Calculated properties

Compound, Symmetry, System, measured, Functional, Remark, Result
(11-20)-oriented InBNSb surface, No. 156, 7.2 Å film, -, rev-vdW-DF2, -, CBM depth below vacuum 4.26 eV
(010)-oriented TiGeO4 surface, No. 65, 12.9 Å film, -, SevenNet-0+D3(BJ) (machine-learned potential), -, surface energy 1.03 J m⁻²
Zr2PdZn intermetallic, -, "(110) thin film, about 10 Å thick, with Co for the outermost Pd", -, DFT (PBE), -, D(E) averaged from about 0.2 eV below to about 0.2 eV above E_F 1.193 states/eV per atom
Li2TaNbO6, R3, "neutral Nb vacancy, 40-atom cell", -, DFT (PBE), -, net spin magnetisation per cell 5 μB; maximum atom-resolved spin moment 0.836 μB
In3Al5Sb8 (indium aluminum antimonide), No. 6, "Te(Sb) center (site 4 of 8), 1 in 16", -, DFT (PBEsol), -, "a-axis lattice constant 7.732 Å; length of lattice vector b 4.490 Å; unit-cell parameter c 14.77 Å; doped-site bond distance d_avg, averaged over the 4 nearest neighbours 2.810 Å; ΔV_atom/V_atom 1.103 %"
TaNbO5 (tantalum niobium oxide), No. 8, -, -, DFT (PBE), -, separation of the closest pair of atoms 1.793 Å
(110)-oriented double perovskite Ba2YTaO6 surface, No. 225, 6.0 Å film, -, DFT (PBE), -, average nearest-neighbor distance ⟨d_NN⟩ 2.120 Å; distance between the top and bottom atomic planes of the slab 5.135 Å; separation of the closest pair of atoms 1.862 Å
Na2IrO3 (sodium iridium oxide), No. 12, -, "ordered moment 0.22 μB (for Ir, zigzag order, neutron diffraction)", WC, -, D(E) averaged from about 0.4 eV below to about 0.4 eV above E_F 0.463 states/eV per atom; spin polarization ratio near the Fermi energy -45.33 %; maximum atom-resolved spin moment 0.462 μB
Hf3Ti2MoN6 (hafnium titanium molybdenum nitride), No. 189, -, -, rSCAN, doubtful: it includes the strain energy of another functional's geometry, enthalpy of mixing ΔH_mix from the P-6m2 end members HfTiN2 and HfMoN2 -45.06 meV atom⁻¹
Mg5CdS6 (magnesium cadmium sulfide), No. 157, -, -, DFT (PBEsol), -, "relative permittivity ε_r (electronic contribution, averaged over directions) 4.385; static refractive index n(0) averaged over directions 2.094; birefringence Δn (n_e − n_o) 0.024"
SrHfSb2Te2, No. 99, "In(Sb) center, 1 in 8", -, r2SCAN meta-GGA, -, "unit-cell parameter c 9.424 Å; doped-site bond distance d_avg, averaged over the 6 nearest neighbours 3.064 Å; ΔV_atom/V_atom 0.837 %"
TiHfCN, P4/mmm, "neutral Hf vacancy, under -1% of biaxial strain in the (001) plane (on the ordered crystal's own axes), 32-atom cell, from the pure elements", -, LAK, doubtful: it includes the strain energy of another functional's geometry, defect formation energy 3.82 eV
CaBi2 intermetallic, No. 63, "(001) facet, 6.8 Å film", -, optB88-vdW, -, work function φ 3.83 eV
SnGeSi2O8, No. 1, -, -, r2SCAN+D3(BJ), doubtful: it includes the strain energy of another functional's geometry, enthalpy of mixing ΔH_mix from the P21 end members SnSiO4 and GeSiO4 10.50 meV atom⁻¹
rock-salt MgS, No. 225, "neutral S(i) center, 32-atom cell", -, PBE+D3, -, theoretical largest energy gap near the Fermi level 2.465 eV; theoretical gap between the highest occupied and lowest unoccupied levels 2.465 eV
Sb2SSeTe, No. 11, -, -, HSEsol, -, theoretical minimum vertical band gap 0.446 eV
(110)-oriented L10-ordered MnGa surface, -, 11.3 Å film, -, DFT (PBEsol), -, surface energy 1.73 J m⁻²
Hf2RuNi intermetallic, No. 123, "(110) facet, 6.7 Å film", -, PET-OMat-S (machine-learned potential), -, surface energy 1.72 J m⁻²
(001)-oriented Mg6SiSn2 surface, No. 71, 14.0 Å film, -, DFT (PBEsol), -, CBM depth below vacuum 3.80 eV
(110)-oriented chalcopyrite AgInSe2 surface, -, 8.8 Å film, -, DFT (PBE), -, valence band maximum below the vacuum level 5.61 eV
TiMoN2, P-6m2, "C substituting for N, 1 in 18", -, r2SCAN meta-GGA, -, D(E) averaged from about 0.4 eV below to about 0.4 eV above E_F 0.312 states/eV per atom
GeSi3O8, No. 65, "F(O) center (site 1 of 3), 1 in 16", -, mBJ, -, theoretical largest energy gap near the Fermi level 4.308 eV; theoretical gap between the highest occupied and lowest unoccupied levels 0.000 eV
orthorhombic PtSi, Pnma, "(001) surface, 5.9 Å film", -, PET-OMat-S (machine-learned potential), -, surface energy 1.24 J m⁻²
(110)-oriented Ni2GeSi surface, No. 25, 4.6 Å film, -, DFT (PBE), -, work function φ 4.75 eV